{"formula": "Ag", "sg": "Fm3̄m, No. 225", "case": "impurity-diffusion jump of one magnesium atom into a neighboring silver vacancy, hop length 2.9 Å, hop vector (0, 0.5, 0.5) in units of the lattice vectors a, b, c", "xc": "PBEsol + a wind-force scattering model", "remark": "the same calculation in r2SCAN missed its lab check", "electron-wind coefficient K, the wind's effective charge times the resistivity (negative if pushed along the electron flow) (current along the jump) [μΩ cm]": -36}
{"formula": "Mo", "sg": "Im3̄m, No. 229", "case": "impurity-diffusion jump of one rhenium atom into a neighboring molybdenum vacancy, hop length 2.73 Å, hop vector (0.5, 0.5, 0.5) in units of the lattice vectors a, b, c", "xc": "RPBE + a wind-force scattering model", "remark": "the same calculation in r2SCAN missed its lab check; the scattering model may not suit this case; its sign is often wrong in transition metals", "electron-wind coefficient K, the wind's effective charge times the resistivity (negative if pushed along the electron flow) (current along the jump) [μΩ cm]": 51}
{"formula": "Ru", "sg": "P6₃/mmc, No. 194", "case": "impurity-diffusion jump of one nickel atom into a neighboring ruthenium vacancy, hop length 2.7 Å, hop vector (1, 1, 0) in units of the lattice vectors a, b, c", "xc": "RPBE + a wind-force scattering model", "remark": "the same calculation in r2SCAN missed its lab check; its sign is often wrong in transition metals", "electron-wind coefficient K, the wind's effective charge times the resistivity (negative if pushed along the electron flow) (current along the jump) [μΩ cm]": -23}
{"formula": "W", "sg": "Im3̄m, No. 229", "case": "impurity-diffusion jump of one rhodium atom into a neighboring tungsten vacancy, hop length 2.74 Å, hop vector (0.5, 0.5, 0.5) in units of the lattice vectors a, b, c", "xc": "r²SCAN + a wind-force scattering model", "remark": "this method missed its lab check; its sign is often wrong in transition metals", "electron-wind coefficient K, the wind's effective charge times the resistivity (negative if pushed along the electron flow) (current along the jump) [μΩ cm]": -430}
{"formula": "Cu", "sg": "Fm-3m", "case": "jump of one solute Sb atom into a neighboring Cu vacancy, 2.53 Å jump with fractional vector 0, 0.5, 0.5", "xc": "RPBE + a wind-force scattering model", "remark": "the same calculation in r2SCAN missed its lab check", "electron-wind coefficient K, the wind's effective charge times the resistivity (negative if pushed along the electron flow) (current along the jump) [μΩ cm]": -361}
{"formula": "Ta", "sg": "Im3̄m, No. 229", "case": "impurity-diffusion jump of one vanadium atom into a neighboring tantalum vacancy, hop length 2.86 Å, hop vector (0.5, 0.5, 0.5) in units of the lattice vectors a, b, c", "xc": "r²SCAN + a wind-force scattering model", "remark": "this method missed its lab check; not relaxed in its magnetic state; its sign is often wrong in transition metals", "electron-wind coefficient K, the wind's effective charge times the resistivity (negative if pushed along the electron flow) (current along the jump) [μΩ cm]": 105}
{"formula": "Ir", "sg": "Fm3̄m, No. 225", "case": "impurity-diffusion jump of one vanadium atom into a neighboring iridium vacancy, hop length 2.72 Å, hop vector (0, 0.5, 0.5) in units of the lattice vectors a, b, c", "xc": "RPBE + a wind-force scattering model", "remark": "the same calculation in r2SCAN missed its lab check; not relaxed in its magnetic state; its sign is often wrong in transition metals", "electron-wind coefficient K, the wind's effective charge times the resistivity (negative if pushed along the electron flow) (current along the jump) [μΩ cm]": 154}
{"formula": "Nb", "sg": "Im3̄m, No. 229", "case": "impurity-diffusion jump of one silver atom into a neighboring niobium vacancy, hop length 2.86 Å, hop vector (0.5, 0.5, 0.5) in units of the lattice vectors a, b, c", "xc": "r²SCAN + a wind-force scattering model", "remark": "this method missed its lab check; its sign is often wrong in transition metals", "electron-wind coefficient K, the wind's effective charge times the resistivity (negative if pushed along the electron flow) (current along the jump) [μΩ cm]": 35}